Task: estimate the r2SCAN result for Ni7GaSb2 in I4/mmm.
Answer: unscreened plasma energy of free electrons 3.88 eV, least unscreened plasma energy over polarisations 3.71 eV, lowest plasmon 17.03 eV, plasmonic quality −ε1/ε2 at 633 nm 0.67, sunlight absorbed by an opaque piece 34 % and daylight through a 10 nm film 28 %